Simulation summary

When Ba9Ga4 [I4/m] is calculated with DFT (r2SCAN), the DOS within ~0.4 eV of E_F is 1.080 states/eV per atom.
We ran DFT (r2SCAN) on V6Mo5Ir [Immm] and found that its DOS within ~0.4 eV of E_F is 0.559 states/eV per atom.
When a Pd atom occupying a Hf lattice site (PdHf) in 1T-HfTe2 (1 in 9) is calculated with optPBE-vdW, the DOS within ~0.4 eV of E_F is 0.349 states/eV per atom.
We ran DFT (PBEsol) on a Pt atom occupying a Pd lattice site (PtPd) (next to 4 Hf and 8 Pd) in tetragonal HfMnPd6 [P4/mmm] (1 in 24) and found that its DOS within ~0.4 eV of E_F is 0.704 states/eV per atom, its spin polarization near E_F is 15.82 %, its total spin magnetic moment of the cell is 16.42 μB and its maximum site-projected spin moment is 3.940 μB.
When a Zn atom occupying a Mn lattice site (ZnMn) (next to 6 Fe and 6 Mn) in trigonal Mn2Fe5Co [P3m1] (12.5% Zn) is calculated with HLE17, the DOS within ~0.4 eV of E_F is 0.869 states/eV per atom, the spin polarization near E_F is -72.36 %, the total spin magnetic moment of the cell is 88.89 μB and the maximum site-projected spin moment is 3.786 μB.
When a neutral H interstitial defect (H_i) in rhombohedral Sc8As3Te4S [R-3m] (32-atom cell) is calculated with r2SCAN+SOC, the DOS within ~0.4 eV of E_F is 0.434 states/eV per atom.
When a S atom occupying a C lattice site (SC) in orthorhombic LuB2C [Pbam] (1 in 8) is calculated with hybrid DFT (HSE06), the DOS within ~0.4 eV of E_F is 0.165 states/eV per atom.
When a Pt atom occupying a Pd lattice site (PtPd) (5-fold site) in orthorhombic La2Pd3ZnSn4 [C222] (1 in 9) is calculated with DFT (r2SCAN), the DOS within ~0.4 eV of E_F is 0.407 states/eV per atom.
When HfTiC2 [R3m] is calculated with optB88-vdW, the DOS within ~0.4 eV of E_F is 0.160 states/eV per atom.
When a neutral Si vacancy (next to 2 Hf, 6 Ni and 1 Ti) in Hf2TiNi4Si4 [Immm] (33-atom cell) is calculated with DFT (r2SCAN), the DOS within ~0.4 eV of E_F is 0.454 states/eV per atom.
We ran DFT (PBEsol) on Bi substituting for Si (next to 2 Co, 2 Ni and 1 Si) in Hf2CoNi3Si4 [P-4m2] (6.25% Bi) and found that its DOS within ~0.4 eV of E_F is 0.584 states/eV per atom, its spin polarization near E_F is -0.81 % and its maximum site-projected spin moment is 0.454 μB.
When orthorhombic Cu2Pd4AuSn [Amm2] is calculated with MS2, the DOS within ~0.4 eV of E_F is 0.368 states/eV per atom.
We ran DFT (PBEsol) on Sb substituting for Sc (site 1 of 3) in Sc4InBiO [P21/m] (1 in 16) and found that its DOS within ~0.4 eV of E_F is 0.755 states/eV per atom.
We ran rVV10 on monoclinic TaHf2S4Se2 [Cm] and found that its DOS within ~0.4 eV of E_F is 0.489 states/eV per atom.
We ran hybrid DFT (HSE06) on a Dy atom occupying an Y lattice site (DyY) in hexagonal Y2PTe [P63/mmc] (1 in 16) and found that its DOS within ~0.4 eV of E_F is 0.338 states/eV per atom, its spin polarization near E_F is 0.21 %, its total spin magnetic moment of the cell is 5.176 μB and its maximum site-projected spin moment is 5.045 μB.
When monoclinic Ir3Rh3Al8 [Pm] is calculated with DFT (PBEsol), the DOS within ~0.4 eV of E_F is 0.407 states/eV per atom and the E_mix (ref. Ir3Al4 and Rh3Al4, both R-3m) is 11.61 meV per atom.
We ran HISS on a Sc atom occupying an Y lattice site (ScY) in rhombohedral Mg3Y2Cu [R-3m] (1 in 8) and found that its DOS within ~0.4 eV of E_F is 0.634 states/eV per atom.
We ran hybrid DFT (HSE06) on tetragonal Pt2Si and found that its DOS within ~0.4 eV of E_F is 0.212 states/eV per atom.
When orthorhombic Sr2Cu3O5 [Cmmm] is calculated with r2SCAN-L, the DOS within ~0.4 eV of E_F is 0.269 states/eV per atom.
We ran DFT (r2SCAN) on Ge substituting for In (4-fold site) in In5S8 [I-4m2] (1 in 10) and found that its DOS within ~0.4 eV of E_F is 0.579 states/eV per atom.
We ran rev-vdW-DF2 on a neutral Zn vacancy (VZn) (site 2 of 3) in tetragonal Ba2Au3Zn4Ge [P-4m2] (30-atom cell) and found that its DOS within ~0.4 eV of E_F is 0.459 states/eV per atom.
We ran MS1 on a neutral Nb vacancy (site 1 of 2) in Nb4ZnAlC2 [P-6m2] (32-atom cell) and found that its DOS within ~0.4 eV of E_F is 0.405 states/eV per atom.
We ran DFT (r2SCAN) on monoclinic Ag2InNiF8 [P2/m] and found that its DOS within ~0.4 eV of E_F is 0.287 states/eV per atom, its spin polarization near E_F is 55.11 % and its maximum site-projected spin moment is 1.565 μB.
We ran r2SCAN+SOC on Sc5TeSe5 [P-1] and found that its DOS within ~0.4 eV of E_F is 0.475 states/eV per atom.